First-principles data

According to PBEsol, LaPdSi in #109 (uniaxially strained by +0.75% along [110]) has an atomic volume of 22 A^3/atom.

According to PET-OMAD-S (machine-learned potential), Ga<sub>4</sub>AlAsP<sub>4</sub> in #160 has a min. optical phonon freq. at Γ (imag. as negative) of 47.84 cm⁻¹, an average lattice thermal conductivity at 300 K of 29.26 W/m-K, an in-plane (⊥ c) lattice thermal conductivity at 300 K of 34.22 W/m-K and a Tr(κ<sub>L</sub>)/3 at 300 K with zero isotopic mass variance of 29.98 W/m-K.

According to PBEsol, InGa<sub>4</sub>P<sub>5</sub> in #160 (remark: without LO-TO splitting) has a highest optical phonon frequency at Γ of 382 cm⁻¹.

According to HSE06, Ta<sub>3</sub>Rh in #225 has an electronic DOS in a window of about ±0.2 eV centered on the Fermi energy of 0.318 states/eV per atom and an average Fermi velocity of 4.231 10⁵ m/s.